DFT results

rocksalt-structured AlN with 16.7% of its cation sites taken by Mg and 16.7% by Zr, no applied stress, one SQS realization with cell contents Al32Mg8Zr8N48 by HSE06 on r2SCAN+rVV10 geometries (remark: this method missed its lab check) -> calculated band gap E_g (counting any defect levels) 2.65 eV
a free-standing (001) film of 2 cation layers cut from polar orthorhombic (Pca21) Hf0.5Zr0.5O2, polar axis c, Hf and Zr in alternate planes, bare, faces named by its polarization as cut by r2SCAN+rVV10 (remark: not checked against measurements; the film left that phase as it relaxed, and what it became depends on the search) -> cation sublattice layer spacing L1–L2 (L1 at the positive face of the polarization P) 2.761 Å
Ag-doped Mo(110) with 0.25 ML Ag substituted in the surface layer by RPBE (remark: the added element's arrangement is assumed) -> workfunction 4.46 eV
surface-hydroxylated (0001) α-Al2O3 (areal density of bridging OH = 15.3 nm⁻²), surface O atom (bonded to H and 2 Al, and to Hf of the adsorbate; donating an H bond to O; level with the adsorbate-free surface's top heavy atom; one of 2 alike) beside the adsorbed product of the step O-H* + Hf(MeCp)2Me(OMe) → O-Hf(MeCp)2(OMe)* + CH4, coverage 0.73 × 10¹⁴ cm⁻² by r2SCAN ΔSCF on r2SCAN+rVV10 geometries (remark: its lab check passed, but had no case like this; the product may have lower forms) -> O 1s core-electron binding energy (CEBE) from the adsorbate-free substrate's vacuum level on a scale anchored to one measured line 535.78 eV, binding energy offset of the oxygen 1s photoemission peak from the substrate's own peak 1.54 eV, initial-state O 1s chemical shift referenced to the substrate signal 1.15 eV, final-state contribution to the O 1s core-level shift relative to the substrate peak 0.39 eV